the second intermediate state on the reaction path for In–P bond rupture by HF in water-solvated In(OH)$_{2}$(H$_{2}$O)-PH$_{2}$ (cluster model for InP) (6 further explicit waters, etchant at 1 mol/L, a path on which the metal first binds the new group; at this point: with the bond whole and a new group other than water on the metal) was studied in ωB97M-V/SMD//B3LYP-D4, where its Wiberg bond index of the In–P bond to the leaving group equals 0.44, its charge of the central In in Knizia's intrinsic atomic orbital scheme equals 1.47 e, its net atomic charge of the leaving P from IAO population analysis equals 0.20 e and its In-F Wiberg bond order (new bond) equals 0.37.